formula	system	method	remark	adsorption energy, defined as E(adsorbate/surface) − E(surface) − E(free adsorbate) [eV]
C2H6 adsorbed on GaN(0001), with NH2 on three in four of the top Ga atoms and NH3 on the rest	coverage 0.95 per nm², intact	r2SCAN+rVV10	not checked against measurements; the slab has an unscreened polarization field	-0.21